Computed values

Formula; System; Theory; Remark; ε(+1/0) − E_VBM, 4H-SiC [eV]
extra S atom at the dangling bond of a Si atom bound to three C atoms near the interface of SiO2 on the (0001) and (000-1) faces of 4H-SiC; 0.8 Å into the 4H-SiC from interface 1, the Si face, (0001), of 4H-SiC against SiO2; HSE; "one site in one model; a lower structure may be missing; the passivant also bonds to other atoms; its rebonding leaves an atom further out short of a bond; its depth differs with its charge; this method missed its lab check"; 0.87